Computed values

formula; system; method; remark; ΔG(separated reactants → reactant complex) at 25 °C [kJ/mol]; Gibbs free energy of the first intermediate (adduct) relative to the separated reactants at 25 °C [kJ/mol]; G_rel of the 2nd TS (2 H transfers, T = 25 °C, zero at isolated reactants) [kJ/mol]; G_rel of intermediate 2 (adduct, 25 °C, reference: reactants at infinite separation) [kJ/mol]; relative Gibbs energy of intermediate 3 (adduct, 25 °C, separated reactants = 0) [kJ/mol]
water attack facilitated by H3PO4(aq) on the SiN_x model cluster Si(NH2)3-NHSiH3 with rupture of the Si–N bond; 3 further explicit waters, etchant at 1 mol/L, associative path; ωB97M-V/SMD//B3LYP-D4; this method missed its lab check; -12.7; -14.4; -7.3; -62.9; -37.9